[optB88-vdW] B2 YMg: density of states within about 0.2 eV of the Fermi level = 1.284 states/eV per atom, mean Fermi velocity = 3.111 10⁵ m/s
[PBE] Re₃Se₅S, free-standing 2D crystal: density of states within about 0.2 eV of the Fermi level = 0.655 states/eV per atom, spin polarisation near the Fermi level = 57.50 %, largest spin moment on one atom = 0.374 μB
[PBEsol] tetragonal rhenium molybdenum oxide (ReMoO₆) in #123, -2% strain applied along the [100] axis: density of states within about 0.2 eV of the Fermi level = 0.154 states/eV per atom, uniaxial stress, positive in tension = -13.73 GPa
[PBEsol] hexagonal ordered CuTe₀.₅Se₀.₅ in #187: density of states within about 0.2 eV of the Fermi level = 0.521 states/eV per atom, mean Fermi velocity = 6.614 10⁵ m/s
[LDA] orthorhombic VZrSiGe in #25, at the lattice parameters of ZrTiSiGe: density of states within about 0.2 eV of the Fermi level = 0.623 states/eV per atom
[LDA] tetragonal ordered Si₀.₅Ge₀.₅ in #119: density of states within about 0.2 eV of the Fermi level = 0.367 states/eV per atom, mean Fermi velocity = 13.33 10⁵ m/s
[PBE] hexagonal LaIr₅ intermetallic in #191: density of states within about 0.2 eV of the Fermi level = 1.238 states/eV per atom
[r²SCAN+rVV10] HfSeTe in P-6m2, on the lattice of MoSeTe: density of states within about 0.2 eV of the Fermi level = 0.696 states/eV per atom